First-principles data

Calculations on Nb solute at the (11-23)[1-100] symmetrical tilt grain boundary in hcp Ru (one solute per 0.83 nm² of boundary area) with r2SCAN (remark: not checked against measurements; the host has moments that may be an artifact) yield a free-surface segregation energy from a substitutional site in bulk Ru (negative if bound) (solute left where the cleavage finds it) of -0.65 eV.
With r2SCAN+rVV10, we obtain for zinc at the coincidence interface joining Ru(0001) to a graphene bilayer (0.82 nm² per solute atom, 13:16 coincidence of surface unit cells, 13.9° in-plane rotation, strain in graphene of -1% and -1%) (remark: not checked against measurements; an idealized interface, with no sites tried inside the graphene) a free-surface segregation energy from a substitutional site in bulk Ru (negative if bound) (solute on the graphene fracture surface) of 0.96 eV.